compound & symmetry & system & measured & method & remark & result \\
\hline
HgZn4S4Se & Imm2, No. 44 & - & - & PBEsol & - & calculated smallest direct gap 1.034 eV \\
yttrium bismuth oxide (YBiO4) & C2/c, No. 15 & - & - & vdW-DF3-opt2 & - & calculated smallest direct gap 1.093 eV \\
lead cadmium tin selenide (Pb2CdSnSe4) & R3m, No. 160 & (11-20) surface plane, 10.5 Å thick film & - & HSE06 & - & calculated smallest direct gap 1.078 eV \\
BaCdOS (11-20) surface & P6_3mc, No. 186 & 6.3 Å thick film & - & HSE06 & - & calculated smallest direct gap 3.104 eV \\
ScAgTe2 & R3m & (11-20) surface, 6.3 Å film & - & PBEsol & - & calculated smallest direct gap 0.737 eV \\
In2Ga2P3As (11-20) surface & P3m1, No. 156 & 4.0 Å thick film & - & HSE06 & - & calculated smallest direct gap 2.684 eV \\
MgHg3SeTe3 (11-20) surface & R3m, No. 160 & 4.5 Å thick film & - & HISS & - & calculated smallest direct gap 2.480 eV \\
TiSn2S2Se4 & C2/m & - & - & HSE06+D3 & - & calculated smallest direct gap 1.099 eV \\
Cs2NH5 & Cm & (010) surface, 4.4 Å film & - & r²SCAN & doubtful & calculated smallest direct gap 3.204 eV \\
Cs2ThI6 & Fm-3m & (111) surface, 6.9 Å film & - & HSE03 & - & calculated smallest direct gap 4.059 eV \\
bialkali antimonide CsK2Sb (110) surface & - & 9.1 Å thick film & CsK2Sb (cubic, AlCu2Mn type, Fm-3m): band gap = 1.0 eV (p-type) & HSE06 & - & calculated smallest direct gap 0.625 eV \\
BeCN2 & I-4m2 & (100) surface, 5.9 Å film & - & HISS & - & calculated smallest direct gap 6.138 eV \\
indium gallium selenide (InGaSe3) & Cmc2_1, No. 36 & - & - & HSE06+D3(BJ) & - & calculated smallest direct gap 1.945 eV; hole mass (harmonic mean over directions) 0.595 m_e \\
Hg2Zn3Se4Te (010) surface & R3m, No. 160 & 6.3 Å thick film & - & r2SCAN+D4 & - & calculated smallest direct gap 1.470 eV \\
wurtsalt ZnZrN2 & P3m1, No. 156 & - & - & LDA & - & calculated smallest direct gap 2.646 eV \\
Tl2SeCl2Br4 & I4/m & - & - & HSE06 & - & calculated smallest direct gap 2.704 eV \\